formula & space group & experimental value & method & remark & enthalpy of formation [eV atom⁻¹] \\
\hline
Ca2MgRh3 & P63/mmc & - & r2SCAN meta-GGA & - & -0.4 \\
Sn$_4$SrBaO$_6$ & No. 38 & - & MACE-MPA-0 (machine-learned potential) & - & -2.0 \\
AlCuAg & No. 11 & - & GGA-PBEsol & - & -0.1 \\
RbCsH$_2$Br$_2$Cl$_2$ & No. 5 & - & r2SCAN meta-GGA & - & -1.4 \\
Be$_2$SbN$_3$ & No. 36 & - & GGA-PBEsol & - & -0.5 \\
In$_6$AgZnAu$_4$Y$_4$Ca$_2$ & No. 44 & - & PET-MAD-S 1.6 (machine-learned potential) & - & -0.7 \\
germania & No. 62 & GeO2 (hexagonal, P3121): formation enthalpy -132.2 kcal/mol, or -1.911 eV/atom (298 K) & r2SCAN meta-GGA & doubtful: it relaxed to a cell whose proportions differ from the given one's by over 8% & -1.7 \\
GaNbTiC & No. 186 & - & SevenNet-0 (machine-learned potential) & - & -0.7 \\
neptunium triiodide & No. 176 & NpI3 (Cmcm): formation enthalpy -120 kcal/mol, or -1.3 eV/atom (298 K) & r2SCAN meta-GGA & not the ground state & -1.6 \\
AgIn8 & I4/mmm & - & DFT-LDA & doubtful: it includes the strain energy of another functional's geometry & 0.0 \\
FeTaB$_4$ & No. 191 & - & r2SCAN-L & doubtful: it includes the strain energy of another functional's geometry & -0.3 \\
AlZn$_2$Rh$_3$ & No. 65 & - & PET-OMAD-S (machine-learned potential) & - & -0.7 \\